Within r²SCAN+rVV10, Bi2MoO6(110) with a MoN(10-10) overlayer is found to have a smallest cross-interface atomic separation of 2.01 Å and an interfacial dipole of 0.470 eV.